amorphous SiO2 with 4.1 OH per nm², bis(ethylcyclopentadienyl)ruthenium adsorbed on a full inhibitor layer of pivalic acid (bound by tBuCOOH + OH* → C5H9O2* + H2O; 2.8 per nm²), 1.45 nm² cell, gas at 10 Pa by transition-state theory on rev-vdW-DF2//r2SCAN+rVV10 (remark: not checked against measurements; one patch of a glass that a learned potential made; the slab has a lower form; with estimated vibrations) -> log10 of the equilibrium fractional coverage by the intact molecule, ignoring reactions (250 °C) -9.7
single Sr atom on free-standing graphene with a double vacancy in its 555-777 reconstruction by rev-vdW-DF2 on r2SCAN+rVV10 geometries (remark: not checked against measurements) -> barrier to pass through the sheet from where it lands 9.47 eV
H transfer from adsorbed Hacac to the Cu(111) surface to form adsorbed acetylacetonate, Hacac: acetylacetone (enol), acac: acetylacetonate by RPBE//rev-vdW-DF2 (remark: the reactant is unbound in this method, so this means little) -> activation barrier from the adsorbed reactant 1.43 eV
NiSi (Pnma), Ag diffusing by the vacancy mechanism, substitutional on the Ni site, paired with a Ni vacancy, b < a < c setting by optB86b-vdW on r2SCAN geometries (remark: not checked against measurements; an upper bound; activation energies built on it missed their lab check) -> migration barrier (along [010]) 2.55 eV, upper bound on the migration barrier (in all three dimensions) 2.60 eV, top of the highest hop in which the guest moves (above the lowest guest-vacancy pair) 1.12 eV
polar orthorhombic (Pca21) Hf0.5Zr0.5O2 with Ti on 6.25% of the cation sites, (111) film at 0% biaxial strain, one quasi-random Hf15Zr15Ti2O64 cell, uniform polarization reversal with oxygen crossing the cation planes, through Pbcm by DFT (LDA) (remark: not checked against measurements) -> switching barrier 137.9 meV per formula unit, energy of the reversed state relative to the start, with the dopants left in place 0.1 meV per formula unit, spontaneous polarization (half the charge switched along c) 67.0 μC/cm²
pseudomorphic Re film on W(100) by rev-vdW-DF2 (remark: the same calculation in r2SCAN+rVV10 missed its lab check on wetting) -> energy per atom to add monolayer 1 from the unstrained bulk metal (negative if it wets) -0.34 eV, energy per atom to add monolayer 2 from the unstrained bulk metal 0.33 eV, energy per atom to add monolayer 3 from the unstrained bulk metal 0.19 eV, change in surface energy from the first monolayer, against the bulk metal -0.54 J/m², binding energy per atom of the first monolayer against free atoms (positive if bound) 8.42 eV, energy per atom to bury the first monolayer under the substrate's top layer 0.34 eV
Br2 on a clean germanium (100) surface, p(2×2) reconstruction with asymmetric (buckled) dimers, coverage 0.78 per nm², reacted: split into 2 × Br (on Ge), 1 Br-Br bond opened by r2SCAN+rVV10 (remark: this method missed its lab check; other products may be lower) -> reactive adsorption energy from the gas (negative if exothermic) -4.05 eV
amorphous HfO2 surface bearing 6.7 OH groups per nm², tetrakis(ethylmethylamido)hafnium adsorbed on a full inhibitor layer of trimethoxy(propyl)silane (bound by Si(nPr)(OMe)3 + H* → SiC5H13O2* + CH4O; 2.5 per nm²), 1.19 nm² of surface per supercell by transition-state theory on ωB97M-V//r2SCAN+rVV10 (remark: not checked against measurements; one patch of a glass that a learned potential made; with estimated vibrations) -> log10 of the rate constant of molecular desorption in s⁻¹ (150 °C) 11.7
homogeneous gas reaction in which ZrCl4 and SiH2Cl2 swap ligands to yield ZrHCl3 and SiHCl3 by ωB97X-D3(BJ) -> reaction entropy at 298 K and 1 bar 9.1 J/(mol K), zero-point contribution to the reaction enthalpy -4.2 kJ/mol
Rh(111) surface reaction AlH(N(CH3)3) → AlH + N(CH3)3 (all species adsorbed) by harmonic transition-state theory on optB88-vdW//rev-vdW-DF2 (remark: the same calculation in rev-vdW-DF2 missed its lab check on barriers) -> log10 of the forward rate constant in s⁻¹ (200 °C) 2.3, log10 of the forward rate constant in s⁻¹ (300 °C) 4.3, log10 of the forward rate constant in s⁻¹ (400 °C) 5.7, log10 of the backward rate constant in s⁻¹ (300 °C, per site at unit coverages) 6.9
beta-Si3N4, Si–O complex (Si_N–O_i), charge -1, on the N site with 3 Si at 1.73 to 1.74 Å, atom: N with 3 Si at 1.68 to 1.81 Å, 2.5 Å from the defect by r2SCAN ΔSCF (remark: such values missed their lab check) -> core-level N 1s binding-energy shift (relative to the same site in the perfect crystal) -1.19 eV, core-level N 1s binding-energy shift (relative to the mean over N's sites in the perfect crystal) -1.09 eV, initial-state part of the N 1s shift (relative to the same site in the perfect crystal) -1.06 eV, final-state (screening) part of the N 1s shift (relative to the same site in the perfect crystal) -0.13 eV
an adlayer of cod on Ru(0001), 1.59 nm² cell, cod: 1,5-cyclooctadiene by rev-vdW-DF2 -> work function (3.1 per nm²) 3.41 eV, mean Bader charge per adsorbate (3.1 per nm²) -0.37 e
InGaZnO4 quenched into the amorphous state at 270 K ps⁻¹, O atom (bonded to 1 In, 2 Ga and 1 Zn; 2.68 Å from the defect) at an O vacancy holding one H (charge +1; as H on metal; the missing O was bonded to 2 In and 2 Zn; nearest metals Zn at 1.7 Å, Zn at 2.0 Å, In at 2.1 Å, In at 3.0 Å and In at 3.5 Å) by DFT-r2SCAN (remark: not checked against measurements; a learned potential made the glass; without the cell's charged background, about 0.2 eV higher per unit of positive charge; with the core hole its sign may differ) -> initial-state O 1s binding-energy shift (relative to its element's mean in the defect-free film) 0.31 eV, initial-state O 1s binding-energy shift (relative to the same atom without the defect) 0.22 eV
polar Pca2₁ ZrO2 containing Ba on 6.25% of cation sites together with compensating O-site vacancies on 3.12% of O sites, film orientation (001), biaxial strain -2%, alloy model: one Zr30Ba2O62 SQS, domain state: single, tensor axes: 1 = long axis, 3 = P direction from the fluorite reference by DFT (LDA) (remark: not checked against measurements) -> elastic constant C44 85 GPa, elastic constant C55 87 GPa, elastic constant C66 116 GPa
amorphous In-Zn oxide (In:Zn = 1:5), O atom (bonded to 2 In and 3 Zn; to 1 In and 3 Zn without the defect; 2.94 Å from the defect) at an O vacancy (charge 0; the missing O was bonded to 3 In; nearest metals In at 1.8 Å, In at 1.9 Å, In at 2.3 Å, Zn at 3.1 Å and Zn at 3.2 Å) by DFT-r2SCAN (remark: not checked against measurements; a learned potential made the glass; with the core hole its sign may differ) -> initial-state O 1s binding-energy shift (relative to its element's mean in the defect-free film) 0.09 eV, initial-state O 1s binding-energy shift (relative to the same atom without the defect) 0.15 eV
the gas-phase reaction Zn(iPr)Cl → ZnCl + iPr by a collision-limit estimate on CCSD(T)//PBE0-D3(BJ) (remark: not checked against measurements) -> log10 of an upper bound on the high-pressure rate constant in s⁻¹ (200 °C) -13.0, log10 of an upper bound on the high-pressure rate constant in s⁻¹ (300 °C) -7.5, log10 of an upper bound on the high-pressure rate constant in s⁻¹ (400 °C) -3.6
5-layer stack of MoS2 in AbA BcB CaC AbA CaC stacking, stacking listed bottom to top, anions in uppercase by optB86b-vdW (remark: not checked against measurements) -> lattice constant (fixed at the lone layer's) 3.161 Å, interlayer binding energy (per interface) 25.23 meV/Å², electrostatic potential step (vacuum above minus below) -119.2 mV, out-of-plane 2D polarization (positive upward) -1.055 pC/m
wurtzite GaN, Fe–H complex (Fe_Ga–H_i), charge q = 0, electron spin 2, symmetry ≈ Cs by DD-PBE0 on HSE06 geometries -> net spin on all the Fe atoms 3.53 electrons, net spin on all the Ga atoms 0.08 electrons, net spin on all the H atoms 0.01 electrons, net spin on all the N atoms 0.39 electrons
reaction AlH2(acac)* → AlH(acac)* + H* on Ni(111), acac: acetylacetonate by r2SCAN+rVV10//rev-vdW-DF2 (remark: this method puts whole depositions too far uphill; a bond is so stretched that an adsorbate may be little more than its pieces; a pose with a barely broken bond is lower) -> reaction energy (each species adsorbed separately) -0.69 eV
MoSi2(112) surface reaction cyclo[CH2CH2CH2CHCH]* → cyclo[CH2CH2CHCHCH]* + H* (tetragonal crystal structure, silicon termination) by rev-vdW-DF2 (remark: not checked against measurements; the surface itself rearranges) -> reaction energy (each species adsorbed separately) -0.05 eV
amorphous SiOCN (hydrogen content 11 at.%, cell composition Si40O40N18C10H14), reaction Si-N + HF → Si-F + H-N of one molecule with one Si-N bond, one typical site, r(Si–N) = 1.72 Å, CN of attacked Si = 2 O + 2 N, CN of leaving N = 3 Si, θ(Si–N–Si) = 122°, 127° from the reacting bond by r2SCAN on r2SCAN+rVV10 geometries (remark: barely checked against measurements; the glass is a bond-switching model; probably about 0.2 eV too low, to judge by coupled cluster on molecules; the attacked bond doesn't fully break) -> transition-state energy (relative to the free gas and the empty glass) 1.06 eV, activation barrier (from the molecule's lowest state beside the bond) 1.35 eV
Ir (Fm-3m), glide on (111) with slip vector 1/6[11-2], stretched by 3% perpendicular to the plane, with the work term for that constant stress included by RPBE on r2SCAN geometries (remark: not checked against measurements) -> unstable stacking fault energy (relaxed only along the normal) 482 mJ/m², fault energy after the whole slip (relaxed only along the normal) 314 mJ/m²
bare, unpassivated (0001) surface of the α polymorph of Al2O3, C atom (in C4H12NSi; bonded to 3 H and Si; C-Si 1.86 Å) of the adsorbed product of the step SiMe2(NMe2)2 → SiMe2(NMe2)* + NMe2*, adsorbed at an areal density of 0.73/nm² by r2SCAN+rVV10 (remark: the product may have lower forms) -> bond length C-H 1.09 Å, height above the adsorbate-free surface's top heavy atom 2.5 Å
gaseous CuCl(NH3), name: amminechlorocopper by ωB97M-V//ωB97X-D3(BJ) (remark: not checked against measurements) -> vertical electron affinity 0.16 eV, adiabatic electron affinity 0.21 eV, anion vertical detachment energy 0.20 eV